First-principles data

crystal & space group & system & method & remark & result \\
\hline
W monomer on Ta(110) with a quarter of the first-layer atoms replaced by Si & - & - & r2SCAN+rVV10 & the adatom is metastable, as it's lower once it enters or rearranges the surface; the added element's arrangement is assumed & distance to the nearest Si atom (at its lowest site) 2.42 Å; height above the clean surface's outermost atom (at its lowest site) 1.33 Å; Bader charge (at its lowest site) -0.66 e; magnitude of its Hirshfeld spin moment (at its lowest site) 0.00 μB \\
P6_3mc ZnO with a substitutional Zr_Zn concentration of 5.9×10²⁰ cm⁻³ (1.39% of Zn sites) & - & periodic dopants in charge state q = 0, undoped lattice parameters from r2SCAN, w/o SOC & r2SCAN & the same calculation in HSE06 missed its lab check & theoretical change in the band gap on doping (between the host-like band edges) -0.016 eV \\
hydroxylated (101) surface of α-cristobalite SiO2, 4.9 OH nm⁻², all single silanols & - & reaction O-H* + SiMe(OMe)3 → O-SiMe(OMe)2* + MeOH (first ligand exchange), 1.63 nm² slab cell & transition-state theory on HSE06-D3(BJ)//r2SCAN+rVV10 & r2SCAN+rVV10 missed its lab check on barriers; a higher saddle may lie on the way & log10 of the rate constant of crossing the barrier in s⁻¹ (from the adsorbed state, 100 °C) -3.2; log10 of the rate constant of crossing the barrier in s⁻¹ (from the adsorbed state, 200 °C) -0.1; log10 of the rate constant of crossing the barrier in s⁻¹ (from the adsorbed state, 300 °C) 1.8; log10 of the rate constant of crossing the barrier in s⁻¹ (from the adsorbed state, 400 °C) 3.2 \\
anatase TiO2:Zr (1 Zr_Ti per 8 f.u.) & - & (101) film at +2% biaxial strain, space group P1, the ideal anatase cell's axes & LDA & the same calculation in PBEsol on the r2SCAN+rVV10 structure missed its lab check & optical permittivity along a 6.71; optical permittivity along b 6.38; optical permittivity along c 5.96 \\
pseudomorphic Ag/TiC(100) with a clean substrate surface & - & - & RPBE & the same calculation in r2SCAN+rVV10 missed its lab check on wetting & energy per atom to add monolayer 1 from the unstrained bulk metal (negative if it wets) 0.40 eV; energy per atom to add monolayer 2 from the unstrained bulk metal -0.35 eV; energy per atom to add monolayer 3 from the unstrained bulk metal 0.03 eV; change in surface energy from the first monolayer, against the bulk metal 0.69 J/m²; binding energy per atom of the first monolayer against free atoms (positive if bound) 1.62 eV \\
amorphous In-Zn-O with In:Zn = 1:5 & - & Zn atom (bonded to 4 O and 1 H; to 4 O without the defect; 1.86 Å from the defect) at an O vacancy holding one H (charge -1; as H on metal; the missing O was bonded to 4 Zn; nearest metals Zn at 1.8 Å, Zn at 1.9 Å, Zn at 2.1 Å, Zn at 2.7 Å and Zn at 3.1 Å) & HSE06 on r2SCAN geometries & such values missed their lab check; a learned potential made the glass; it may ionize in a larger cell; metals trap two of the electrons, and in HSE06 such forms are almost never as stable as charge +1 & quadrupole coupling C_Q of ⁶⁷Zn 7.0 MHz \\
Co & Fm-3m & fluorine diffusing interstitially, FM & PBEsol on rescaled RPBE geometries & not checked against measurements & migration barrier for diffusion in three dimensions (without zero-point energy) 0.64 eV; migration barrier for diffusion in three dimensions (with zero-point energy from RPBE) 0.61 eV \\
Ru & Fm-3m & Pb substituting for Ru at an intrinsic stacking fault (ISF) on (111) & r2SCAN (VASP) & not checked against measurements; the reference site may not be converged & segregation energy (on the site nearest the fault plane, negative if bound) 1.026 eV; segregation energy (on the lowest site near the fault, negative if bound) -0.072 eV \\
clean (111) facet of Cu & - & p-toluidine adsorbed, lateral cell area: 0.88 nm² & transition-state theory on r2SCAN+rVV10 & - & Arrhenius activation energy of molecular desorption (250 °C) 1.22 eV; log10 of the prefactor of molecular desorption in s⁻¹ (250 °C) 17.8; log10 of the rate constant of molecular desorption in s⁻¹ (150 °C) 3.2; log10 of the rate constant of molecular desorption in s⁻¹ (250 °C) 6.0; log10 of the rate constant of molecular desorption in s⁻¹ (350 °C) 7.9; log10 of the rate constant of molecular desorption in s⁻¹ (450 °C) 9.3 \\
polar orthorhombic (Pca21) ZrO2 with Mg on 3.12% of the cation sites and compensating vacancies on 1.56% of the O sites & - & (111) film at -3% biaxial strain, one quasi-random Zr31MgO63 cell & PBEsol & not checked against measurements & mean static permittivity (at fixed strain) 25.6; static permittivity normal to the film (at fixed strain) 27.6; mean optical permittivity 5.44; static permittivity along the long axis a (at fixed strain) 20.9; static permittivity along b (at fixed strain) 25.8; static permittivity along the polar axis c (at fixed strain) 30.2 \\
a-InGaZnO4 cooled at a rate of 270 × 10¹² K/s & - & O vacancy holding one H (charge 0; as H on metal; the missing O was bonded to 1 In, 1 Ga and 1 Zn; nearest metals Zn at 1.7 Å, In at 2.1 Å, Ga at 2.5 Å, Zn at 3.2 Å and Zn at 3.5 Å) & HSE06 on r2SCAN geometries & not checked against measurements; a learned potential made the glass; this form is never the stable one in HSE06 & standard deviation of the whole ESR pattern from In, Ga and H hyperfine splittings 123.0 mT; standard deviation of the whole ESR pattern from In, Ga and H hyperfine splittings (without the nucleus that adds most) 9.8 mT; participation ratio of the spin (as a share of a cell of about 170 atoms) 0.041 \\
process SbS(g) + e⁻ → Sb⁺(g) + S(g) + 2e⁻ & - & - & PBE0-D3(BJ)//ωB97X-D3(BJ) & not checked against measurements; an atom's spin-orbit lowering may be too small & thermochemical threshold energy at 0 K 12.39 eV \\
Langmuir–Hinshelwood step N(CH3)2* + NH3* → HN(CH3)2* + NH2* on Mo(111) & - & - & rev-vdW-DF2 & - & N-H distance in the transition state (breaking bond) 1.28 Å; N-H distance in the transition state (forming bond) 1.35 Å; magnitude of the transition state's imaginary frequency (rigid slab) 1114 cm-1; net Bader charge on the adsorbate in the transition state -0.54 e; zero-point correction to the forward barrier -0.10 eV \\
Si3N4 & - & Si PKA, β-Si3N4 crystal structure, CN = 4 (N), 182-atom box at 0 K, knocked away from a bond partner at ca. 3° to their bond axis, 68° from a direct hit on a bonded neighbour, inclined 87° to c, N atom 4.8 Å downrange at a lateral offset of 1.4 Å, single run with E_PKA = 39.1 eV & r2SCAN molecular dynamics & - & distance of the struck atom from its site (at 3.43 fs) 0.56 Å; distance of the struck atom from its site (at 4.82 fs) 0.77 Å; distance of the struck atom from its site (at 7.68 fs) 1.21 Å; distance of the struck atom from its site (at 11.39 fs) 1.75 Å; distance of the struck atom from its site (at 16.1 fs) 2.40 Å; distance of the struck atom from its site (at 24.9 fs) 3.46 Å \\
amorphous phase of HfSiO4 & - & reaction Hf-O + H2 → Hf-H + H-O of one molecule with one Hf-O bond, for one 2.06 Å Hf–O linkage taken as typical, its attacked Hf starting with 6 bonds to O and its outgoing O with 3 to Hf at 111° and 115° to the linkage, once the molecule has reacted & r2SCAN+rVV10 & a learned potential made the glass; other bonds change too; the attacked bond doesn't fully break & distance from the attacked Hf to the leaving O 2.23 Å; distance from the attacked Hf to the molecule's attacking H 2.07 Å; distance from the molecule's attacking H to the transferred H 2.30 Å; distance from the leaving O to the transferred H 0.99 Å \\
amorphous Ga-Zn-O with Ga:Zn = 1:1 & - & Ga atom (bonded to 5 O; to 4 O without the defect; 3.78 Å from the defect) at an O vacancy (charge 0; the missing O was bonded to 1 Ga and 3 Zn; nearest metals Zn at 1.5 Å, Ga at 1.7 Å, Zn at 1.8 Å, Zn at 2.5 Å and Ga at 3.3 Å) & LAK on r2SCAN geometries & such values missed their lab check; a learned potential made the glass & quadrupole coupling C_Q of ⁷¹Ga -26.6 MHz \\
reaction SiI* + H* → HI* + Si* on Si-terminated NbSi2(10-12) & - & - & RPBE//rev-vdW-DF2 & not checked against measurements; a pose with a barely broken bond is lower & reaction energy (each species adsorbed separately) 1.48 eV \\
beta-ZrSi & Cmcm & (010) single crystal, transport along [001], fully diffuse surface scattering (p = 0) & r2SCAN + a Boltzmann size-effect model & not checked against measurements; its bulk resistivity comes from a calculation that missed its lab check & thin-film resistivity at 295 K (5 nm thick) 21.7 μΩ cm; thin-film resistivity at 295 K (10 nm thick) 16.8 μΩ cm; thin-film resistivity at 295 K (20 nm thick) 14.0 μΩ cm \\
bare m-HfO2(-111) surface & - & one impact of a neutral 5 eV O atom, incident along the normal, on a line that passes 0.80 Å from O 1.2 Å below the top and 1.59 Å from Hf 1.2 Å below the top, slab at 0 K & r2SCAN & not checked against measurements; one trajectory, not a mean & lasting energy change (of the relaxed slab holding the O and whatever left it, at rest, over the untouched slab and the free projectile) -2.35 eV \\
fragmentation of surface-bound Al(CH3CH(CH2)CH3)Br2 into AlBr2 and CH3CH(CH2)CH3 adsorbates on the aluminum-terminated (110) facet of Al3Ta & - & - & optB88-vdW//rev-vdW-DF2 & this method puts whole depositions too far uphill & reaction energy (each species adsorbed separately) 0.56 eV \\
elementary step *Al(acac)Cl → *Al(acac) + *Cl on the Al/Ni termination of NiAl(110) & - & acac: acetylacetonate & harmonic transition-state theory on rev-vdW-DF2 & this method missed its lab check on barriers & log10 of the forward rate constant in s⁻¹ (200 °C) 6.4; log10 of the forward rate constant in s⁻¹ (300 °C) 7.6; log10 of the forward rate constant in s⁻¹ (400 °C) 8.5; log10 of the backward rate constant in s⁻¹ (300 °C, per site at unit coverages) 13.1 \\
cyclo[C(CH3)CHC(CH3)OSiO] adsorbed on Rh(111) & - & - & rev-vdW-DF2 & - & net Bader charge on the adsorbate 0.92 e; work function change on adsorption (one adsorbate per 1.01 nm²) -1.63 eV; highest harmonic wavenumber of the adsorbate 3126 cm-1 \\
gas-phase reaction BMe2(StBu) → BMe2(SH) + Me2C=CH2 & - & - & transition-state theory on ωB97M(2)//PBE0-D3(BJ) & not checked against measurements & log10 of the high-pressure rate constant in s⁻¹ (200 °C) -13.7; log10 of the high-pressure rate constant in s⁻¹ (300 °C) -8.8; log10 of the high-pressure rate constant in s⁻¹ (400 °C) -5.4 \\
the product complex of the gas-phase ligand exchange Rh(acac)(cod) + Zn(C2H5)2 → Rh(C2H5)(cod) + Zn(C2H5)(acac) & - & singlet; acac: acetylacetonate, cod: 1,5-cyclooctadiene & ωB97X-D3(BJ) & - & entropy at 298 K and 1 bar relative to the separated reactants -190.7 J/(mol K); Rh-Zn distance (additional bond between the two reactants) 2.37 Å; Rh-Zn Mayer bond order (additional bond between the two reactants) 0.45; Rh-C distance (additional bond between the two reactants) 2.22 Å; Rh-C Mayer bond order (additional bond between the two reactants) 0.44; Rh-H distance (additional bond between the two reactants) 2.20 Å \\
layer of adsorbed N(CH3)2 on Mo/Si-terminated tetragonal MoSi2(110) & - & simulation cell of 1.25 nm² in the surface plane & rev-vdW-DF2 & - & work function (3.2 per nm²) 3.44 eV; mean Bader charge per adsorbate (3.2 per nm²) -0.55 e; work function (4.0 per nm²) 3.29 eV; mean Bader charge per adsorbate (4.0 per nm²) -0.57 e; work function (4.8 per nm²) 3.25 eV; mean Bader charge per adsorbate (4.8 per nm²) -0.50 e \\
a-Si2N2O (NH2: 1.7 nm⁻², OH: 3.4 nm⁻², NH: 3.4 nm⁻²) & - & reaction N-H* + MoCl5 → N-MoCl4* + HCl at a full inhibitor layer of (dimethylamino)trimethylsilane (bound by SiMe3(NMe2) + H* → SiC3H9* + C2H7N; 2.5 per nm²), lateral cell area: 1.18 nm² & optB88-vdW//r2SCAN+rVV10 & not checked against measurements; its edge-sharing tetrahedra may be unusually reactive; one patch of a glass that a learned potential made; the slab has a lower form & transition-state energy (relative to the separated reactants) -0.01 eV; activation barrier (from the adsorbed state) 0.74 eV; shift of the transition-state energy by the inhibitor (inhibited less uninhibited surface, each at its best site) 0.50 eV; reaction energy (from the separated reactants to the separated products) 0.28 eV \\
reactant-side complex (gas-phase silylation, CuI + SiH4 → Cu(SiH3) + HI) & - & singlet spin state & ωB97M-V//ωB97X-D3(BJ) & not checked against measurements & enthalpy at 298 K relative to the separated reactants -73.9 kJ/mol \\
ZrF4(100) in the β phase & - & reaction Zr* + F* + SiCl4(g) → ZrCl* + SiFCl3(g) at a top Zr atom (originally bonded to 6 F), lateral cell area of 1.54 nm² & RPBE//r2SCAN+rVV10 & not checked against measurements & reaction energy of the ligand's uptake -0.08 eV \\
gaseous MoOF3⁻ & - & anion of: trifluorooxomolybdenum & ωB97M-V//ωB97X-D3(BJ) & - & ground-state spin multiplicity 3 \\
ZrCl4 adsorbed on fluorinated rutile TiO2(110) with 5.2 terminal and 5.2 bridging F per nm² & - & 0.87 intact molecules per nm² & ωB97M-V//r2SCAN+rVV10 & not checked against measurements; depends on the slab's thickness; the surface is metastable, as it has a lower form & adsorption energy (negative if bound) -0.71 eV \\
Zr3Al2 & P4_2/mnm & r2SCAN-relaxed structure & HSE06 & - & product ρλ of resistivity and mean free path (constant mean free path, along a) 22.6 ×10⁻¹⁶ Ω m²; product ρλ of resistivity and mean free path (constant mean free path, along c) 11.7 ×10⁻¹⁶ Ω m²; product ρλ of resistivity and mean free path (constant mean free path, from the conductivity's mean over directions) 17.2 ×10⁻¹⁶ Ω m² \\
β-Ga2O3 & C2/m & carbon on the oxygen site, charge -2, on the O site with 4 Ga at 1.87 to 2.07 Å, atom: C with 4 Ga at 1.86 to 1.95 Å, part of the defect & r2SCAN ΔSCF & such values missed their lab check & initial-state part of the C 1s shift (relative to interstitial C at charge +4) -10.78 eV \\